Simulation summary

* amorphous Ga-Zn-O with Ga:Zn = 5:1, O atom (bonded to 2 Ga and 1 Zn; 3.43 Å from the defect) at an O vacancy (charge +2; the missing O was bonded to 3 Ga; nearest metals Ga at 2.3 Å, Ga at 2.3 Å, Ga at 2.9 Å, Ga at 3.0 Å and Zn at 3.3 Å): LAK on r2SCAN geometries (remark: such values missed their lab check; a learned potential made the glass; includes a lasting rearrangement of the glass) C_Q (e²qQ/h) of ¹⁷O 5.74 MHz
* In-Ga-Zn oxide (amorphous, 1:1:4 metal atomic ratio), O atom (bonded to 1 In and 3 Zn at 1.92 to 2.27 Å), sample 5, generated by quenching, no defect introduced: HSE06 on r2SCAN geometries (remark: such values missed their lab check; a learned potential made the glass) C_Q (e²qQ/h) of ¹⁷O -2.56 MHz
* amorphous In-Zn-O with In:Zn = 5:1, O atom (bonded to 3 In; to 4 In without the defect; 2.80 Å from the defect) at interstitial H (charge -1; as H on metal; nearest metals In at 1.7 Å, In at 2.5 Å, In at 3.1 Å, In at 3.3 Å and In at 3.4 Å): LAK on r2SCAN geometries (remark: such values missed their lab check; a learned potential made the glass; usually not the lowest form at this charge; includes a lasting rearrangement of the glass) C_Q (e²qQ/h) of ¹⁷O 1.81 MHz
* amorphous Ga2O3, O atom (bonded to 2 Ga; 3.36 Å from the defect) at an O vacancy (charge +2; the missing O was bonded to 3 Ga; nearest metals Ga at 2.3 Å, Ga at 2.3 Å, Ga at 2.5 Å, Ga at 3.1 Å and Ga at 3.1 Å): r2SCAN (remark: such values missed their lab check; a learned potential made the glass) C_Q (e²qQ/h) of ¹⁷O 5.94 MHz, EFG tensor asymmetry 0.61
* amorphous In-Ga-O with In:Ga = 2:1, O atom (bonded to 3 In and 1 Ga; 3.61 Å from the defect) at interstitial H (charge +1; as a hydroxyl; nearest metals In at 2.5 Å, In at 2.6 Å, In at 2.8 Å, Ga at 2.8 Å and In at 3.1 Å): HSE06 on r2SCAN geometries (remark: such values missed their lab check; a learned potential made the glass; the sign means little, as η is near 1) C_Q (e²qQ/h) of ¹⁷O -2.49 MHz
* In-Ga-Zn oxide (amorphous, 1:3:2 metal atomic ratio), O atom (bonded to 3 Ga and 1 Zn; 3.87 Å from the defect) at interstitial H (charge +1; as a hydroxyl; nearest metals Zn at 2.2 Å, Zn at 2.4 Å, In at 2.6 Å, Zn at 2.6 Å and Ga at 2.9 Å): HSE06 on r2SCAN geometries (remark: such values missed their lab check; a learned potential made the glass) C_Q (e²qQ/h) of ¹⁷O -2.36 MHz
* amorphous In-Ga-Zn oxide (In:Ga:Zn = 2:3:1), O atom (bonded to 3 In and 1 Ga; 2.59 Å from the defect) at interstitial H (charge -1; as H on metal; nearest metals Ga at 1.9 Å, Ga at 2.0 Å, In at 2.0 Å, Zn at 2.6 Å and In at 3.3 Å): HSE06 on r2SCAN geometries (remark: such values missed their lab check; a learned potential made the glass; usually not the lowest form at this charge) C_Q (e²qQ/h) of ¹⁷O 2.59 MHz
* amorphous Ga-Zn oxide (Ga:Zn = 1:5), O atom (bonded to 1 Ga and 3 Zn; 2.71 Å from the defect) at interstitial H (charge -1; as H on metal; nearest metals Zn at 1.7 Å, Zn at 1.8 Å, Zn at 2.9 Å, Zn at 3.0 Å and Ga at 3.1 Å): r2SCAN (remark: such values missed their lab check; a learned potential made the glass; usually not the lowest form at this charge) C_Q (e²qQ/h) of ¹⁷O 3.26 MHz, EFG tensor asymmetry 0.87